First-principles data

A surface Mo atom (bonded to 10 Mo, and to C and Al of the adsorbate; 0.1 Å above the adsorbate-free surface's top heavy atom) beside the adsorbed product of the step AlMe2* → AlMe* + Me* (earlier: AlMe3 monomer dissociates at its bond to Me) on clean Mo(110) (coverage 0.89 per nm²) was studied in r2SCAN+rVV10 (remark: the product may have lower forms), where its shortest Mo-Mo bond distance equals 2.70 Å, its longest Mo–Mo bond equals 3.17 Å, its Mo–C bond length to the adsorbate equals 2.32 Å and its Mo–Al bond length to the adsorbate equals 3.08 Å.